Simulation summary

Crystal & Space group & System & Functional & Remark & Result \\
\hline
scandium yttrium nitride Sc$_{4}$Y$_{3}$N$_{7}$ & Immm, #71 & - & r2SCAN meta-GGA & without LO-TO splitting & highest Γ-point phonon frequency 643 cm-1 \\
In$_{2}$Ga$_{2}$NAs$_{3}$ & R3m, #160 & - & GGA-PBEsol & - & average DOS within approximately ±0.2 eV of the Fermi level 0.146 states/eV per atom \\
FrRbK$_{2}$OI$_{2}$ & I4mm, #107 & - & GGA-PBEsol & - & heat of formation -1.42 eV per atom \\
rubidium thallium iodide Rb$_{2}$TlI$_{3}$ & Immm, #71 & (001) in-plane biaxial strain of -1.5% & HSE06 hybrid DFT & - & maximum distance from Tl to its first-shell neighbors 3.609 Å; relative change in the (001) interplanar spacing 1.302 % \\
In4AlNSb4 & R3m & - & GGA-PBEsol & - & heat of formation 0.20 eV per atom \\
lithium telluride LiTe & P$\bar{1}$, #2 & - & GGA-PBEsol & - & frequency of the lowest Γ-point optical mode (negative values denote imaginary frequencies) 67.66 cm-1 \\
MgCdSSe & P3m1 & - & GGA-PBEsol & without LO-TO splitting & highest Γ-point phonon frequency 325 cm-1 \\
Al2Si2AsP & Cm & - & r2SCAN meta-GGA & - & harmonic mean of the directional hole effective masses 0.276 mₑ; maximum zone-centre vibrational frequency of the computational cell 487.1 cm-1; mixing energy relative to AlSiP and AlSiAs in the P3m1 structure 1.379 meV per atom \\
BaHBrCl & Pm, #6 & - & sX-LDA & - & calculated energy gap 5.73 eV \\
BaSnBiTaO₆ & Cm, no. 8 & - & r2SCAN meta-GGA & doubtful & harmonic mean of the directional hole effective masses 1.530 mₑ \\
AgTaWMo & Cmm2 & - & r2SCAN meta-GGA & - & electron-phonon interaction constant lambda 0.775; electronic mean free path ℓ at 300 K 5.155 nm \\
Ba-Hf-Bi compound BaHfBi$_{2}$ & R$\bar{3}$m, #166 & (0001) in-plane biaxial strain of -1% & PET-OMat-S (machine-learned potential) & - & frequency of the lowest Γ-point optical mode (negative values denote imaginary frequencies) 70.27 cm-1 \\
barium platinate & Cmcm, #63 & - & r²SCAN+D3(BJ)-ATM & - & heat of formation -1.64 eV per atom \\
Co-Ir-Ni compound CoIr$_{3}$Ni & Cm, #8 & - & HSE06 hybrid DFT & - & average DOS within approximately ±0.4 eV of the Fermi level 0.551 states/eV per atom; electron spin polarization in an energy window around E$_{F}$ 4.11 %; maximum spin magnetic moment on a single atom 2.333 Bohr magnetons \\
Hf10PbSi & C2/m & - & HSE12s & - & average DOS within approximately ±0.4 eV of the Fermi level 0.674 states/eV per atom \\
manganese carbide Mn$_{2}$C & Pnnm, #58 & - & r²SCAN+rVV10 & - & average DOS within approximately ±0.2 eV of the Fermi level 0.444 states/eV per atom; electron spin polarization in an energy window around E$_{F}$ -13.93 %; maximum spin magnetic moment on a single atom 2.638 Bohr magnetons \\